Calculations on Br substituting for Cl in a sheet of CoO8Cl2 (1 in 6) with HSE06 (remark: doubtful) yield an electron affinity of 4.7 eV.
With r2SCAN+D3(BJ), we obtain for a neutral Rb vacancy in Rb₂AgAuH₆ [I4/mmm, no. 139] (relative to the pure elements, supercell of 40 atoms) a formation energy of 3.7 eV.
With HSE06, we obtain for the (101̄0) face of In₅Bi [R32, no. 155] (thickness t = 6.6 Å) (remark: doubtful: the cells may differ in a second way, such as a distortion that only some of them made, so their differences needn't come from the stated change) a work function of 3.9 eV.
With TM, we obtain for the (110) face of full-Heusler TiPd₂Sn (thickness t = 6.8 Å) (remark: doubtful: it includes the strain energy of another functional's geometry) a surface energy of 1.7 J/m2.
Calculations on CoPd₂Se₄ [C2/m, no. 12] with SG4 yield a density of states within about 0.4 eV of the Fermi level of 0.624 states/eV per atom.
With mTASK, we obtain for Nb₂PdAl₃ [P6₃/mmc, no. 194] a density of states within about 0.4 eV of the Fermi level of 0.359 states/eV per atom.
Calculations on the (101) face of CrCuAl [P4/nmm, no. 129] (thickness t = 8.3 Å) with r2SCAN+rVV10 yield a density of states within about 0.2 eV of the Fermi level of 0.590 states/eV per atom.
Calculations on the (100) face of Pt₂Au₃Ag₂ [C2/m, no. 12] (thickness t = 9.5 Å) with HSE03 yield a calculated band gap of 0.0 eV.
Calculations on a Bi dopant on a Sb site in Ba₂LaSbO₆ [C2/m, no. 12] (on 1 of 4 sublattice sites) with PBEsol yield a substitution energy of 2.5 eV.
Calculations on a neutral Se vacancy (3-fold site) in ScZr₄Se₈ [R3̄m, no. 166] (26-site supercell) with EV93 yield a density of states within about 0.4 eV of the Fermi level of 0.540 states/eV per atom.
Calculations on a neutral Ga vacancy (5-fold site) in La₂Au₄Ga₃Sb [P4̄m2, no. 115] (relative to the pure elements, supercell of 30 atoms) with HSE06 (remark: doubtful: it includes the strain energy of another functional's geometry) yield a formation energy of 1.5 eV.
Calculations on the (110) surface of Pb5SnS6 [P2/m] (7.2 Å film) with PBEsol yield an ionization potential of 5.0 eV.
With r2SCAN, we obtain for Zr₂GaN [P6₃/mmc, no. 194] a density of states within about 0.4 eV of the Fermi level of 0.346 states/eV per atom.
With PBEsol, we obtain for the (11-20) surface of KRhTe2 [R3m] (8.2 Å film) an electron affinity of 3.4 eV.
Calculations on a neutral Cd vacancy (site 3 of 5) in MgCd₅S₆ [P3m1, no. 156] (48-site supercell) with PBEsol (remark: doubtful: the moment doesn't fit the electron count, so bands are partly filled on this k-mesh) yield a calculated widest gap near the Fermi level of 1.176 eV and a calculated gap between filled and empty levels of 0.000 eV.
Calculations on the (110) surface of Sc4CoCu3 [P4/mmm] (11.2 Å film) with PBEsol yield a work function of 3.6 eV.
With r2SCAN, we obtain for a Zr dopant on a Ti site in TiAuAl₂ [P4/mmm, no. 123] (dopant: Zr, 8.33%) a lattice constant a of 4.062 Å, a lattice constant c of 3.844 Å, a mean distance from the doped site to its 12 nearest neighbours of 2.874 Å and a change in volume per atom of 0.929 %.
Calculations on a Ni dopant on a Cr site in Mg₂InCr₃S₈ [R3̄m, no. 166] (on 1 of 6 sublattice sites) with PBEsol (remark: not the ground state; doubtful: the moment doesn't fit the electron count, so bands are partly filled on this k-mesh) yield a net spin moment of the cell of 15.78 μB and a largest spin moment on one atom of 2.782 μB.
With vdW-DF-C09, we obtain for a neutral Ca vacancy (next to 5 Ag, 6 Ca and 3 Rh) in Ca4RhAg3 [R-3m] (32-atom cell) a density of states within about 0.4 eV of the Fermi level of 0.454 states/eV per atom.
Calculations on Y₃Cu₄Si₂ [C2/m, no. 12] with HISS yield a density of states within about 0.2 eV of the Fermi level of 0.282 states/eV per atom.
With r2SCAN, we obtain for BeCdSe₂ [Pmc2₁, no. 26] a calculated band gap of 2.1 eV.
With AM05, we obtain for Ag substituting for Au in La2AuGa7 [P-4m2] (1 in 4) a density of states within about 0.4 eV of the Fermi level of 0.317 states/eV per atom.
Calculations on the (101̄0) face of Sc₃FeIn₃Ge₂ [P6̄2m, no. 189] (thickness t = 6.1 Å) with PBEsol yield a work function of 3.8 eV.
With LDA, we obtain for the (100) face of CaPd₂SiP [I4mm, no. 107] (thickness t = 8.2 Å) (remark: doubtful: it includes the strain energy of another functional's geometry) a surface energy of 1.3 J/m2.
Calculations on a Sn dopant on an In site in SrNi₄In₂ [I4/mcm, no. 140] (on 1 of 8 sublattice sites) with PBEsol yield a density of states within about 0.4 eV of the Fermi level of 0.898 states/eV per atom.
Experimentally, Ag2GeTe3 (phase not stated) has a band gap of 0.25 eV (existence of the compound disputed). Calculations on Ag₂GeTe₃ [Cmc2₁, no. 36] with SCAN yield a calculated band gap of 0.2 eV.
Calculations on ordered Ba₀.₇₅Ca₀.₂₅Te [Cmmm, no. 65] with PBEsol yield a hole mass (harmonic mean over directions) of 0.344 m_e.
With optB86b-vdW, we obtain for V₃Cr₂ [I4/mmm, no. 139] (remark: doubtful: it includes the strain energy of another functional's geometry) a formation energy of -0.1 eV/atom.
With DD-RSH-CAM, we obtain for a neutral S-on-Pt antisite in HfTiPtS6 [P3m1] (36-atom cell) a calculated gap between filled and empty levels of 0.570 eV.
With PBEsol, we obtain for the (100) face of AgCuAl₂S₄ [I4̄2m, no. 121] (thickness t = 13.3 Å) an ionization potential of 5.9 eV.
Calculations on a Ca dopant on a Sr site in SrPdSb [I4₁md, no. 109] (on 1 of 10 sublattice sites) with r2SCAN yield a lattice constant a of 4.518 Å, a lattice constant c of 15.82 Å, a mean distance from the doped site to its 12 nearest neighbours of 3.427 Å and a change in volume per atom of -0.812 %.
Calculations on Zr substituting for Ti in Ti2WAl [Fm-3m] (1 in 16) with TM yield a density of states within about 0.4 eV of the Fermi level of 0.667 states/eV per atom.